Simulation summary

We ran r2SCAN on Li3Cu7P4 (space group R3m) and found that its net magnetization is 0.00 Bohr magnetons per atom.

When Na2Pd3Tl (space group R-3m) is calculated with r2SCAN, the shear modulus is 33 GPa and the E-modulus is 86 GPa.